Simulation summary

compound  system  functional  remark  result
clean Ru(0001)  tricarbonyl(trimethylenemethane)ruthenium adsorbed on a full inhibitor layer of butyltrihydroxysilane (bound by Si(nBu)(OH)3 → SiC4H11O3* + ½ H2; 5.1 per nm²), less one molecule per cell,, lateral cell area 1.57 nm², under 10 Pa of gas  transition-state theory on optB88-vdW//r2SCAN+rVV10  not checked against measurements; the reference layer relaxed to a lower form; with estimated vibrations  log10 θeq of the intact molecule at 250 °C, neglecting reactions -7.7
amorphous HfO2 with 6.7 OH per nm²  reaction O-[C4H12NSi]* + Hf(OiPr)4 → O-Hf(OiPr)3* + [C4H12NSi]OiPr (Hf(OiPr)4 = tetraisopropoxohafnium) at a full inhibitor layer of bis(dimethylamino)dimethylsilane (bound by SiMe2(NMe2)2 + H* → SiC4H12N* + C2H7N; 1.7 per nm²), 1.19 nm² cell  ωB97M-V//r2SCAN+rVV10  not checked against measurements; crowded by its periodic images; one patch of a glass that a learned potential made  transition-state energy relative to the adsorbed state 1.81 eV